{"formula": "non-crystalline SiO2 carrying 4.1 Si-CH3 moieties per nm²", "case": "etch step (*O)3Si(CH3) + H2O(g) → (*O)2Si(CH3)(OH) + *OH (H2O breaking the Si-O back bond), four-coordinate Si site, Si-O = 1.62/1.64/1.67 Å and Si-C = 1.85 Å in the initial state, 1.62 Å bond dissociates, 1.45 nm² periodic cell", "xc": "r2SCAN+rVV10", "remark": "one patch of a glass that a learned potential made; one site of one small amorphous model; charges from the smooth valence density", "Bader charge of the reacting Si atom at the transition state [e]": 3.10, "Bader charge of the reacting H atom at the transition state [e]": 0.67}